First-principles data

Within PBE0-D3(BJ)//ωB97X-D3(BJ), the gas-phase silylation Ti(N(CH3)2)4 + SiH4 → Ti(N(CH3)2)3(SiH3) + HN(CH3)2 (remark: not checked against measurements) is found to have a H(TS) − H(separated reactants) at 298 K on the singlet (S = 0) surface of 105.1 kJ/mol.
an isolated neutral Mo–Ba atom pair (ΔE = E_pair − ΣE_atom, lowest electronic state identified) was studied in scalar-relativistic Hartree-Fock (remark: not checked against measurements), where its interaction energy ΔE_int at 0.35 Å equals 8812.3 eV, its interaction energy ΔE_int at 0.4 Å equals 6078.3 eV, its interaction energy ΔE_int at 0.45 Å equals 4385.9 eV, its interaction energy ΔE_int at 0.5 Å equals 3260.1 eV, its interaction energy ΔE_int at 0.6 Å equals 1867.0 eV and its interaction energy ΔE_int at 0.7 Å equals 1086.0 eV.
the splitting of the germanium–hydrogen bond of Ge(SiH3)(OH)2–H (a cluster mimicking SiGe) by the HF2⁻ anion in water (3 extra explicit H2O, [etchant] = 1 M, associative pathway) was studied in ωB97M-V/SMD//B3LYP-D4 (remark: this method missed its lab check; the change with temperature is unreliable; ωB97M-V's barriers for Ge and SiGe are far above those from measured etch rates), where its Gibbs free energy of activation ΔG‡ at 80 °C for the greatest climb from the reactants or any previously reached minimum equals 118.4 kJ/mol and its log10(k_Eyring/s⁻¹) per bond at 80 °C with 1 mol/L etchant equals -4.6.
Within ωB97M-V/SMD//B3LYP-D4, the second transition state in the aqueous cleavage of the Si-O bond of SiF3-OSi(OH)2F (a cluster model of SiO2) by HF with H3O⁺ (3 further explicit waters, etchant at 1 mol/L, its parts already together, associative path; at this point: Si-O forms) is found to have a WBI(Si–O_leaving) of 0.61, an IAO net charge q(Si) of the central atom of 2.03 e, a leaving-oxygen IAO charge of -1.03 e and a Si-O Wiberg bond order (forming bond) of 0.11.